Calculated properties

compound; space group; system; theory; result
Sn2SbAs5; Fmm2; -; PET-MAD-S 1.6 (machine-learned potential); highest zone-centre vibration of the computed cell 205.8 cm⁻¹
SrCuAl2Si; C2; -; PET-OMat-S (machine-learned potential); highest zone-centre vibration of the computed cell 368.4 cm⁻¹
SnGe2SeTeS; Cm; -; MACE-MPA-0 (machine-learned potential); highest zone-centre vibration of the computed cell 232.3 cm⁻¹
ZrCuGaSn; P-1; -; MACE-MPA-0 (machine-learned potential); highest zone-centre vibration of the computed cell 216.9 cm⁻¹
Ga2TaNbO8; Cm; -; r2SCAN; "highest zone-centre vibration of the computed cell 934.4 cm⁻¹; energy of mixing from GaNbO4 and GaTaO4 in the C2/m structure 0.165 meV/atom"
Cs2AgTlCl6; Fm-3m; -; SevenNet-l3i5+D3(BJ) (machine-learned potential); highest zone-centre vibration of the computed cell 239.2 cm⁻¹
HfGeS; P4/nmm; -; PBEsol; highest zone-centre vibration of the computed cell 315.2 cm⁻¹
V2O5; P-1; at 12 GPa; r2SCAN; highest zone-centre vibration of the computed cell 996.3 cm⁻¹
In2Ga3P4Sb; Cm; -; HSE06; "highest zone-centre vibration of the computed cell 367.6 cm⁻¹; energy of mixing from In5P4Sb and Ga5P4Sb in the Cm structure 8.075 meV/atom"
Cu2Ga2TeS3; C2; -; HSE06; "highest zone-centre vibration of the computed cell 342.8 cm⁻¹; energy of mixing from CuGaS2 and CuGaTe2 in the I-42d structure 39.92 meV/atom"
chalcopyrite LiAlTe2; -; -; AM05; highest zone-centre vibration of the computed cell 329.9 cm⁻¹
In2BiSbS2; Cm; -; rVV10; "highest zone-centre vibration of the computed cell 254.8 cm⁻¹; energy of mixing from InSbS and InBiS in the C2/m structure 0.474 meV/atom"